monoclinic MnHfN₂ in P2/c / r2SCAN / density: 9.46 g/cm³ / cohesive energy: 6.08 eV/atom
HfNb2O7 in P21/c / r2SCAN+rVV10 / density: 6.52 g/cm³ / energy above competing phases: 17 meV/atom / cohesive energy: 7.21 eV/atom
triclinic Fe₂₁Ga₇O₄₀ in P1̄ / r2SCAN+U / density: 5.12 g/cm³ / energy above competing phases: 32 meV/atom
trigonal MnCoGa in P3̄m1 / r2SCAN / density: 7.99 g/cm³ / energy above competing phases: 19 meV/atom / cohesive energy: 3.83 eV/atom / states at Fermi level: 0.51 per eV per atom
rhombohedral Ni₄Mn₃Fe₂Si₃O₁₆ in R3m / r2SCAN / density: 5.09 g/cm³ / energy above competing phases: 63 meV/atom / cohesive energy: 5.46 eV/atom
orthorhombic SrSc₂SiO₆ in P2₁2₁2₁ / r2SCAN / density: 3.91 g/cm³ / energy above competing phases: 82 meV/atom / cohesive energy: 6.64 eV/atom
monoclinic LiAgF₄ in C2/c / r2SCAN / density: 4.41 g/cm³ / energy above competing phases: -47 meV/atom / cohesive energy: 3.20 eV/atom
triclinic Ag₂Zn₂O₅ in P1 / r2SCAN / density: 5.82 g/cm³ / energy above competing phases: 42 meV/atom / cohesive energy: 3.30 eV/atom / states at Fermi level: 0.19 per eV per atom
monoclinic Y₂ZrGeTe₆ in C2 / r2SCAN+rVV10 / density: 5.60 g/cm³ / energy above competing phases: 57 meV/atom / cohesive energy: 4.50 eV/atom
Ti2C in R-3m, no spin / r2SCAN / density: 4.52 g/cm³ / cohesive energy: 6.39 eV/atom / states at Fermi level: 0.671 per eV per atom
tetragonal Ni₂O(SO₄) in I4₁/amd / r2SCAN+U / density: 4.36 g/cm³ / energy above competing phases: 73 meV/atom
orthorhombic Zn₂Nb₂Se₅ in Pca2₁ / r2SCAN+rVV10 / density: 5.91 g/cm³ / energy above competing phases: 80 meV/atom / cohesive energy: 4.25 eV/atom / states at Fermi level: 0.20 per eV per atom
tetragonal Zr₃Pt₄Sb₄ in I4̄2m / r2SCAN / density: 10.02 g/cm³ / energy above competing phases: -111 meV/atom / cohesive energy: 5.55 eV/atom
BiGeRuO7 in P-1 / r2SCAN+rVV10 / density: 5.85 g/cm³ / energy above competing phases: 88 meV/atom / cohesive energy: 4.56 eV/atom / states at Fermi level: 0.10 per eV per atom
monoclinic Ti₈C₂N₃ in C2/m / r2SCAN / density: 4.84 g/cm³ / energy above competing phases: 30 meV/atom / cohesive energy: 6.48 eV/atom / states at Fermi level: 0.51 per eV per atom
tetragonal Y₂CoNi in I4₁md / r2SCAN / density: 5.93 g/cm³ / energy above competing phases: 40 meV/atom / cohesive energy: 4.60 eV/atom / states at Fermi level: 0.71 per eV per atom
triclinic SnS₃ in P1̄ / r2SCAN+rVV10 / density: 3.58 g/cm³ / energy above competing phases: 12 meV/atom / cohesive energy: 3.55 eV/atom
orthorhombic Fe₂RuO₆ in Pbcn / r2SCAN+U / density: 5.54 g/cm³ / energy above competing phases: 24 meV/atom / states at Fermi level: 0.21 per eV per atom
InGa3N4 in I-42m / r2SCAN / density: 6.40 g/cm³ / energy above competing phases: 38 meV/atom / cohesive energy: 4.24 eV/atom
monoclinic Cs₂Ag₄CdFe₆F₂₆ in C2/m / r2SCAN / density: 4.56 g/cm³ / energy above competing phases: 11 meV/atom / cohesive energy: 4.04 eV/atom
hexagonal NiFe₅In₆O₁₈ in P6̄2m / r2SCAN+U+rVV10 / density: 6.26 g/cm³ / energy above competing phases: 37 meV/atom
Ta2Zn4N in P3 / r2SCAN / density: 10.96 g/cm³ / energy above competing phases: 69 meV/atom / cohesive energy: 4.20 eV/atom / states at Fermi level: 0.25 per eV per atom
tetragonal KTa₂₀Te₁₀ in I4/m / r2SCAN / density: 10.68 g/cm³ / energy above competing phases: 46 meV/atom / cohesive energy: 6.16 eV/atom / states at Fermi level: 0.79 per eV per atom
orthorhombic LiWO₃ in Pnma / r2SCAN+U / density: 7.71 g/cm³
Ti2SeS2 in I4/mmm / r2SCAN+rVV10 / density: 4.26 g/cm³ / energy above competing phases: 201 meV/atom / cohesive energy: 5.11 eV/atom / states at Fermi level: 0.59 per eV per atom
cubic Ca₂MnAl₃ in P4₃32 / r2SCAN / density: 2.84 g/cm³ / energy above competing phases: 41 meV/atom / cohesive energy: 3.31 eV/atom / states at Fermi level: 0.55 per eV per atom
orthorhombic NiZrSe₅ in Pmn2₁ / HSE06+D3 / density: 6.19 g/cm³
hexagonal ScAlCO in P6₃mc / r2SCAN / density: 3.58 g/cm³ / energy above competing phases: -36 meV/atom / cohesive energy: 6.45 eV/atom
LaFe2CAs in Cmcm / r2SCAN / density: 7.10 g/cm³ / energy above competing phases: 336 meV/atom / cohesive energy: 5.15 eV/atom / states at Fermi level: 0.49 per eV per atom
tetragonal BiPtS₃ in P4/nmm / r2SCAN+rVV10 / density: 8.54 g/cm³ / energy above competing phases: 360 meV/atom / cohesive energy: 3.68 eV/atom / states at Fermi level: 0.35 per eV per atom
trigonal CoPd₂Be₃ in P3̄m1 / r2SCAN / density: 8.00 g/cm³ / energy above competing phases: 33 meV/atom / cohesive energy: 4.49 eV/atom / states at Fermi level: 0.18 per eV per atom
cubic Sc₄N in I4̄3m / r2SCAN / density: 3.24 g/cm³ / energy above competing phases: 99 meV/atom / cohesive energy: 4.96 eV/atom / states at Fermi level: 0.74 per eV per atom